Computed values

CdZn2Se3 (P3m1) (P3m1 order with 17% unlike pairs) was studied in DFT (PBEsol) (remark: doubtful: it includes the strain energy of another functional's geometry), where its E_rel (reference: P3m1 ordering, 33% unlike pairs) equals -0.558 meV/atom. Ga2AlN3 (P3m1) (P3m1 order with 17% unlike pairs) was studied in DFT (PBEsol), where its E_rel (reference: P3m1 ordering, 33% unlike pairs) equals -1.011 meV/atom. trigonal ZnCoO₂ (P3m1) (P3m1 chemical order, 17% hetero-pairs) was studied in PBE+U (remark: doubtful: it includes the strain energy of another functional's geometry), where its E_rel (reference: P3m1 ordering, 33% unlike pairs) equals 4.821 meV/atom. Within DFT (PBEsol), hexagonal Zn₂MgO₃ (P6₃mc) is found to have an E_rel (reference: P3m1 ordering, 33% unlike pairs) of 0.311 meV/atom.